* AlAs in No. 216, perfect dislocation of pure screw character, Burgers vector 1/2⟨110⟩, line along ⟨110⟩, core structure: shuffle set, in the middle of a six-membered ring, dipole array with cores 20 Å apart: r2SCAN (remark: not checked against measurements) minimum aluminum-arsenic bond length at the dislocation core 2.39 Å, largest Al–As bond distance in the core region 2.67 Å